DFT results

| formula | space group | case | theory | remark | surface energy [J/m2] | experimental value |
|---|---|---|---|---|---|---|
| CHfMoN(11-20) | P3m1 | slab thickness = 7.4 Å | PBE | doubtful: it includes the strain energy of another functional's geometry | 2.7 | - |
| NiSn2Zn(11-20) | P-3m1 | slab thickness = 4.2 Å | PBEsol | - | 1.0 | - |
| rock-salt InN(001) | Fm-3m | slab thickness = 7.0 Å | PW91 | - | 0.8 | - |
| BF4InTe(110) | F-43m | slab thickness = 13.6 Å | r²SCAN+SOC | doubtful: it includes the strain energy of another functional's geometry | -0.5 | - |
| O2V(R) | - | (100)-oriented surface, slab thickness = 9.1 Å | PET-OMat-S (machine-learned potential) | - | 1.0 | - |
| O2Si(100) | P21 | slab thickness = 13.0 Å | r²SCAN+D3(BJ) | doubtful: it includes the strain energy of another functional's geometry | 2.0 | O2Si (amorphous): mean surface energy = 0.26 J/m² (296 K, total surface energy, anhydrous, heat of solution) |
| ScIn2GaN4 | R-3m | (11-20) surface, 4.8 Å film | r²SCAN | doubtful: it includes the strain energy of another functional's geometry | 2.2 | - |
| FeB-type SiTi(001) | - | slab thickness = 12.4 Å | optB88-vdW | doubtful: it includes the strain energy of another functional's geometry | 2.6 | - |